Simulation summary

compound & space group & system & lab value & theory & result \\
\hline
Bi2 Mg1 O6 & P4$_{2}$/mnm, tetragonal & +2% biaxial strain in the (001) plane & unstrained Bi2 Mg1 O6 (P42/mnm): optical gap 1.61 eV (diffuse reflectance) & hybrid DFT (HSE06) & calculated minimum direct band gap 0.981 eV; median photon energy of the optical transitions 6.817 eV \\
Ge1 Mn1 Rh1 Ti1 & F$\bar{4}$3m, cubic & - & - & revPBE0 & calculated minimum direct band gap 2.231 eV \\